With r2SCAN+SOC, we obtain for Ag4Ga2ScZr (P-6m2, no. 187) (on the lattice of ScZrPd4Ga2) an average DOS within approximately ±0.2 eV of the Fermi level of 0.426 states/eV per atom.
With DFT-PBEsol, we obtain for CdBe3S2Te2 (Pm) a CBM effective mass of 0.23 mₑ.
Calculations on Ba2AuO2Cl (R-3m) with MACE-MPA-0 (machine-learned potential) yield a volume per atom of 27.3 A^3/atom.
With DFT-PBEsol, we obtain for B3 BeSe (-2.4% biaxial strain in the (111) plane) an energy relative to the unstrained structure of 13.52 meV per atom and an average in-plane normal stress (+ tensile, − compressive) of -5.035 GPa.
With DFT-PBEsol, we obtain for Cd2Mg3S2Te3 (R3m, no. 160) (+1% biaxial strain in the (0001) plane) a volume per atom of 29.8 A^3/atom.
Calculations on ClFN2Th2 (R3m, no. 160) with DFT-r2SCAN yield a low-frequency dielectric constant of 15.1.
Calculations on W3Nb (Ama2) with TPSS (remark: doubtful: it includes the strain energy of another functional's geometry) yield a formation enthalpy of 0.08 eV atom⁻¹.
Calculations on Al3BiGaN3 (P3m1, no. 156) with DFT-HSE06 yield an average DOS within approximately ±0.2 eV of the Fermi level of 0.096 states/eV per atom.
With DFT-PBEsol, we obtain for MgZrRuCu (P4mm) a ρ0λ along c of 10.21 10⁻¹⁶ Ω m², an isotropic Poisson ratio (VRH) of 0.314, a polycrystalline longitudinal sound velocity of 4.974 km/s, a speed of sound (shear waves, polycrystal) of 2.590 km/s and an elastic Debye temperature θD of 341.0 K.
With DFT-r2SCAN, we obtain for InIr2Ta (I4/mmm, no. 139) a formation enthalpy of -0.46 eV atom⁻¹.
Calculations on Au2HgGeTe4 (I-42m) with DFT-r2SCAN yield an average DOS within approximately ±0.2 eV of the Fermi level of 0.106 states/eV per atom.
With DFT-HSE06, we obtain for Br2IRb (P6_3/mmc, no. 194) (remark: without LO-TO splitting) a maximum zone-center phonon frequency (no LO-TO splitting) of 207 cm^-1.